Computed values

At the r2SCAN meta-GGA level, AlNi3Pt4 (I4/mmm) shows a crystal density of 15.31 g/cm3, an average nearest-neighbour interatomic distance of 2.628 Å, an a of 5.483 Å, a c-axis length of 7.096 Å, an avg. distance from Ni to its 12 NNs of 2.666 Å and an avg. distance from Al to its 12 NNs of 2.666 Å.
According to DFT (PBEsol), Mn2OsAl3 (P4/mmm) has a crystal density of 8.169 g/cm3, an average nearest-neighbour interatomic distance of 2.545 Å, an a of 3.001 Å, a c-axis length of 8.598 Å and an average distance from the Os site to its 8 nearest neighbors of 2.562 Å.
According to r2SCAN meta-GGA, PtFeP (P4/nmm, #129) has a crystal density of 12.26 g/cm3, an average nearest-neighbour interatomic distance of 2.205 Å, an a of 3.670 Å, a c-axis length of 5.673 Å and an average Pt-site bond length (first coordination sphere) of 2.259 Å.
At the r2SCAN meta-GGA level, Ag2CdSnSe2S2 (Pm) shows a crystal density of 5.262 g/cm3, an average nearest-neighbour interatomic distance of 2.497 Å, an a of 6.988 Å, a unit cell dimension b of 4.077 Å, a c-axis length of 7.409 Å and a β (conventional cell) of 90.53 deg.
At the r2SCAN meta-GGA level, Cu₄CdS₄Se (R3m, #160) shows a crystal density of 4.992 g/cm3, an average nearest-neighbour interatomic distance of 2.288 Å, an a of 3.721 Å, a c-axis length of 47.74 Å and an average distance from the Cu site to its 4 nearest neighbors of 2.268 Å.
At the DFT (PBEsol) level, ZrTaN (P4/nmm, #129) shows a crystal density of 10.95 g/cm3, an average nearest-neighbour interatomic distance of 2.200 Å, an a of 3.085 Å, a c-axis length of 9.114 Å and an average Zr-site bond length (first coordination sphere) of 2.240 Å.
According to r2SCAN meta-GGA, Zn₅CuIr₂ (I4/mmm, #139) has a crystal density of 12.10 g/cm3, an average nearest-neighbour interatomic distance of 2.652 Å, an a of 5.346 Å, a c-axis length of 7.439 Å and an average distance from the Ir site to its 12 nearest neighbors of 2.659 Å.
At the r2SCAN meta-GGA level, BiAgO₂ (R3̄m, #166) shows a crystal density of 7.883 g/cm3, an average nearest-neighbour interatomic distance of 2.142 Å and an avg. distance from Bi to its 6 NNs of 2.389 Å.
At the rVV10 level, Cd₂SbAsBr₂ (Pm, #6) shows a crystal density of 5.302 g/cm3, an average nearest-neighbour interatomic distance of 2.709 Å, an avg. distance from Sb to its 3 NNs of 2.758 Å and an avg. distance from As to its 3 NNs of 2.705 Å.
At the r2SCAN meta-GGA level, vanadium diantimonide (I4/mcm, #140) shows a crystal density of 8.132 g/cm3, an average nearest-neighbour interatomic distance of 2.826 Å, an a of 6.567 Å, a c-axis length of 5.577 Å and an average distance from the V site to its 10 nearest neighbors of 2.834 Å. In the lab, VSb2 (I4/mcm) shows a = 6.555, c = 5.635 Å (CuAl2 type).
According to DFT (PBEsol), LaGdCo6B4 (P6/mmm) has a crystal density of 8.856 g/cm3, an average nearest-neighbour interatomic distance of 2.205 Å, an a of 5.034 Å, a c-axis length of 5.921 Å, an avg. distance from Gd to its 20 NNs of 2.913 Å and an avg. distance from La to its 20 NNs of 2.927 Å.
At the r2SCAN meta-GGA level, CuNiLa₂ (Amm2, #38) shows a crystal density of 6.894 g/cm3, an average nearest-neighbour interatomic distance of 2.791 Å, an a of 4.480 Å, a unit cell dimension b of 3.861 Å, a c-axis length of 11.14 Å and an average distance from the Ni site to its 9 nearest neighbors of 2.977 Å.
At the r2SCAN+rVV10 level, Sn2Ge2Se2STe (Pm) shows a crystal density of 5.505 g/cm3, an average nearest-neighbour interatomic distance of 2.602 Å, an a of 4.688 Å, a unit cell dimension b of 3.987 Å, a c-axis length of 11.30 Å and a β (conventional cell) of 90.35 deg.
According to r2SCAN meta-GGA, AlB₃N₃As (Cm, #8) has a crystal density of 3.498 g/cm3, an average nearest-neighbour interatomic distance of 1.586 Å, an a of 12.61 Å, a unit cell dimension b of 2.831 Å, a c-axis length of 4.921 Å and a β (conventional cell) of 107.7 deg.
At the r2SCAN meta-GGA level, InLu₃C₂F₄ (Cm, #8) shows a crystal density of 8.891 g/cm3, an average nearest-neighbour interatomic distance of 2.270 Å, a unit cell dimension b of 3.595 Å, a c-axis length of 6.207 Å, a β (conventional cell) of 116.4 deg and an average distance from the In site to its 6 nearest neighbors of 2.486 Å.
At the DFT (PBEsol) level, Sn₂Cd₂S₃Se (Cm, #8) shows a crystal density of 5.928 g/cm3, an average nearest-neighbour interatomic distance of 2.751 Å, an a of 13.16 Å, a unit cell dimension b of 3.993 Å, a c-axis length of 6.890 Å and a β (conventional cell) of 99.55 deg.